First-principles data

ωB97M-V/SMD//B3LYP-D4 predicts that the cleavage of the B–O bond in the borosilicate glass model cluster B(OH)2-OSi(OH)3 by aqueous HF (6 further explicit waters, etchant at 1 mol/L, associative path) (remark: this method missed its lab check) has an electronic energy of the exit-channel complex relative to the separated-reactant asymptote of -60.7 kJ mol⁻¹.

dielectric-dependent range-separated hybrid r2SCAN predicts that the intralayer interstitial Si_i in unsupported monolayer MoSi2N4 (remark: the same atoms are lower as another defect; a charge is only barely stable; such values missed their lab check) has a (0/1-) defect level above the top of the valence band of 2.73 eV, a (0/1-) defect level below the bottom of the conduction band of 0.12 eV and a vacuum-referenced (0/-1) charge transition level of -3.30 eV.

r2SCAN+rVV10 predicts that the band of the antisymmetric C-H stretch of CH3 bonded to C (2 modes per cell) at the reacting site after the step O-SiMe3* + ZnEt2 → O-ZnEt* + SiMe3Et (earlier: SiMe3(NMe2) binds at O-H and loses NMe2 as HNMe2) on α-cristobalite SiO2(101) with 4.9 single silanols per nm² (1.6 nm² cell) (remark: such values missed their lab check in r2SCAN+rVV10; the product may have lower forms) has an intensity-weighted band center in the harmonic approximation of 3073 cm^-1, a ν_anh (Morse estimate) of 2941 cm^-1 and a harmonic wavenumber with deuterium substituted for hydrogen of 2274 cm^-1.

r²SCAN predicts that an ordered alloy with Ni substituting for 1 of 16 Cu atoms in copper (space group Fm-3m) (neutral Cu15Ni cell of symmetry Im-3m, in tension along [110], other stresses relaxed) has a true tensile stress at 1% strain of 1.52 GPa, a true tensile stress at 2.5% strain of 3.36 GPa, a true tensile stress at 5% strain of 5.20 GPa, a true tensile stress at 6.2% strain of 5.67 GPa, a true tensile stress at 7.5% strain of 5.80 GPa and a true tensile stress at 8.8% strain of 5.62 GPa.

PBE0-D3(BJ)/SMD//B3LYP-D4 with 12 explicit outer waters gives the ionization of [As(H3SiO4)(OH)2] in water to its conjugate base [As(H2SiO4)(OH)2]⁻ and H⁺ (ligand, in any protonation state: silicate) (remark: the same calculation in ωB97M-V/SMD missed its lab check; the method's mean absolute error on like measurements is 2.2 log units) a dissociation constant (pKa, 25 °C) of 8.1.

PBEsol ΔSCF on r2SCAN+rVV10 geometries predicts that a Si atom (in SiH3; bonded to 3 H, and to O of the surface) of the adsorbed product of the step O-H* + SiH3(NiPr2) → O-SiH3* + HNiPr2 on hydroxyl-terminated hexagonal La2O3(0001) with a surface OH density of 10.0 nm⁻² (coverage 0.83 per nm²) (remark: not checked against measurements; one of several forms of this termination; the surface is metastable, as it has a lower form; the product may have lower forms; a little less sure, as it converged slowly) has a ΔBE(Si 2p3/2) vs. Si bonded to 3 H and N in SiH3(NiPr2)(g) of -1.36 eV.

B3LYP-D4/C-PCM gives the aqueous cleavage of the Si-O bond of SiF3-OAl(OH)3⁻ (a cluster model of a silicate of Al) by water (3 further explicit waters, in pure water, associative path) (remark: this method missed its lab check; the metal has fewer neighbors than in many solids, so may react far more easily than its film; the metal may hold too few waters; forms with a further bridge, which can be much lower, were left out) a free energy difference at 25 °C between the two points that fix the ωB97M-V barrier (upper minus lower) of 50.6 kJ mol⁻¹.

r²SCAN predicts that an O atom (bonded to 2 In, 1 Ga and 1 Zn; 2.72 Å from the defect) at interstitial H (charge -1; as H on metal; nearest metals In at 1.9 Å, In at 2.1 Å, Ga at 2.8 Å, In at 3.0 Å and Ga at 3.0 Å) in a-InGaZnO (In:Ga:Zn = 1:4:1) (remark: such values missed their lab check; a learned potential made the glass; usually not the lowest form at this charge; the sign means little, as η is near 1) has an oxygen-17 quadrupolar coupling C_Q of -2.54 MHz and a quadrupolar asymmetry parameter η_Q of 0.97.

HSE gives interstitial H near the interface of HfSiO4 on Si(001) (0.1 Å into the Si from interface 2, the lower (001) face of Si against HfSiO4, bonded to 1 O at charge +1, bonded to 1 Si at charge -1) (remark: one site in one model; its rebonding leaves an atom further out short of a bond; this method missed its lab check; includes rebonding) a mass-weighted atomic displacement on charge capture or emission, ΔQ (+1/-1) of 7.8 amu^½ Å.

r2SCAN+rVV10//rev-vdW-DF2 predicts that the surface reaction NH2* + O* → NH* + OH* on the Si-terminated Mo5Si3(110) surface (remark: not checked against measurements) has a reaction energy at infinite separation of the adsorbed species of 0.52 eV.

B3LYP-D4/C-PCM with no outer waters gives the [GeF(OH)2]⁻ anion in water (trigonal pyramidal, singlet) a highest harmonic frequency of 3795 cm^-1.

PBEsol on rescaled r2SCAN geometries gives an additional Cl atom in a-Ti42C17N41 (mean over cells, without zero-point energy) (remark: not checked against measurements; the glass itself settled at a saddle, which makes this unsure; a site's energy may be too low, if the glass itself settled; a most stable site has a host atom moved to another place, and a lower one may have been missed; an unconverged hop may be higher; leaves out a cell with no converged saddle; for H in metallic glasses such barriers are mostly above the measured ones; a learned potential made the glass) an E_a for diffusion of 4.08 eV.

r²SCAN predicts that O vacancy near the amorphous La2O3/amorphous HfO2 interface (5.7 Å into the amorphous La2O3 from interface 1, at a site bonded to 4 La) (remark: one site in one model; a metastable level in HSE06; the glass itself may hold the carrier; a lower electronic state wasn't relaxed; the defect moves or rebonds away from this site; not converged with the cell's size; a lower structure may be missing; the same calculation in HSE06 missed its lab check) has a +2/0 trap level above the valence band edge of amorphous La2O3 of 3.44 eV.

r2SCAN+rVV10 predicts that single Cs atom on freestanding InSe monolayer with one Se vacancy in the top Se layer (where it lands from above) has a Bader partial charge of cesium of 0.88 e, a Hirshfeld magnetic moment of Cs of 0.02 Bohr magnetons, a net spin magnetization of 1 Bohr magnetons, a d_min(Cs–Se) of 3.64 Å and a d_min(Cs–In) of 4.02 Å.

one-shot HSE06 on r2SCAN+rVV10 orbitals and geometries gives a free-standing (011) film of 8 cation layers cut from monoclinic (P21/c) Hf0.5Zr0.5O2 (Hf and Zr in alternate planes, with 1 × (O replaced by 2 Cl) on each face per 38 Å² cell) (remark: this method missed its lab check; the k-mesh can miss a band edge) an ionization energy from the bulk VBM at the surface with the higher vacuum level of 9.50 eV and a bulk-referenced ionization potential on the side with the lower vacuum level of 9.46 eV.

TASK gives a regular Ge-Ge bond with an added N atom near the GeO2/Ge(001) interface (1.1 Å into the Ge from interface 1) (remark: one site in one model; the defect moves or rebonds away from this site; a nearby site is lower; a lower state of another sort isn't counted; includes a wider rearrangement of the stack; the same calculation in HSE06 missed its lab check) an ε(+1/-1) − E_VBM, Ge of 0.15 eV.

HSE predicts that a nickel atom occupying a germanium lattice site in rutile germanium dioxide (space group P42/mnm) (charge -1, spin 1/2, about D2h symmetry, nucleus: Ni with 6 O at 1.88 to 2.00 Å, part of the defect and with the most spin) (remark: transition-metal guests' couplings missed their lab check; much of the isotropic part may be the PAW potential's error; the orbital term is left out, and may be large) has an isotropic ⁶¹Ni hyperfine interaction of 56.1 MHz.

RPBE on r2SCAN geometries predicts that vacancy-mediated beryllium diffusion in scandium trialuminide (space group Pm-3m) (on Al's site, paired with a vacancy of Al) (remark: not checked against measurements; activation energies built on it missed their lab check) has an E_m (3D) of 0.97 eV and a maximum saddle-point energy of the dopant-moving jumps, with the lowest dopant–vacancy pair as zero of 0.91 eV.

GGA-PBEsol gives silicon carbide (space group P63mc) (wurtzite structure, in shear on (10-10) along [-12-10], other stresses relaxed) (remark: not checked against measurements) an engineering shear strain γ_m corresponding to the stress maximum of 26.2 %.

r²SCAN predicts that the Σ5 (210)/[001] symmetric tilt boundary in face-centred cubic Ir (pulled along its normal at 0 K with the lateral lattice held, 30-site bicrystal 3.9 Å across at its narrowest with boundaries 13 Å apart, 450 eV cutoff, strain counted from the clean bicrystal's length, tension positive) (remark: not fully relaxed; a rearranged structure's, as it has already given way in part) has an axial stress at an applied strain of 18.75% of 19.0 GPa, an axial stress at an applied strain of 19.5% of 18.6 GPa and an axial stress at an applied strain of 21% of 15.4 GPa.

binary-encounter-Bethe (BEB) theory on G0W0 levels//ωB97X-D3(BJ) predicts that gaseous AlMeEt (name: ethyl(methyl)aluminium) (remark: not checked against measurements) has a rate coefficient for ionization by electron impact (Maxwell–Boltzmann distribution, k_BT_e = 2 eV) of 8.2e-16 m³/s, a rate coefficient for ionization by electron impact (Maxwell–Boltzmann distribution, k_BT_e = 3 eV) of 4.7e-15 m³/s, a rate coefficient for ionization by electron impact (Maxwell–Boltzmann distribution, k_BT_e = 5 eV) of 2.4e-14 m³/s and a rate coefficient for ionization by electron impact (Maxwell–Boltzmann distribution, k_BT_e = 10 eV) of 1.1e-13 m³/s.

BEEF-vdW on rev-vdW-DF2 geometries gives an ordered monolayer of the phosphonic acid C12H27O3P (R-PO(OH)2 → RPO3H* + H*, R = dodecyl, H* on a surface anion) on bare Ga2O3(010) in its β phase (2.91 molecules per nm², 2 per cell) (remark: not checked against measurements; the uncoated surface has a lower, rebuilt form; protons moved, so the layer isn't quite the equation's product; includes a rearrangement of the surface) an energy change per molecule on reaction of the gas with the uncoated surface (negative if energy is released) of -3.95 eV.

r²SCAN predicts that an O atom (bonded to 2 Ga and 1 Zn; 4.00 Å from the defect) at an O vacancy with one H 2.6 Å away (charge -1; as H on metal; the missing O was bonded to 1 Ga and 3 Zn; the metals nearest to the vacant site are Ga at 1.5 Å, Zn at 1.7 Å, Zn at 1.8 Å, Zn at 3.0 Å and Ga at 3.3 Å) in a-InGaZnO (In:Ga:Zn = 1:3:2) (remark: such values missed their lab check; a learned potential made the glass; metals trap two of the electrons, and in HSE06 such forms are almost never as stable as charge +1) has an oxygen-17 quadrupolar coupling C_Q of 5.83 MHz and a quadrupolar asymmetry parameter η_Q of 0.37.

harmonic transition-state theory on rev-vdW-DF2 gives the reaction Ti(CH3)2Cp2* → Ti(CH3)2(Cp)* + (Cp)* on Si-terminated C54-TiSi2(111) precovered with 7.7 CH3 per nm² (1.82 nm² cell) (remark: this method missed its lab check on clean surfaces' barriers; the surface itself rearranges; only an estimate, as no saddle converged; may be too fast, as any rise to the separated fragments isn't counted) a log10 of the forward rate constant in s⁻¹ at 200 °C of -13.5, a log10 of the forward rate constant in s⁻¹ at 300 °C of -8.4, a log10 of the forward rate constant in s⁻¹ at 400 °C of -4.8 and a decadic logarithm of the reactive sticking coefficient at 300 °C in the absence of blocking by the layer of -21.2.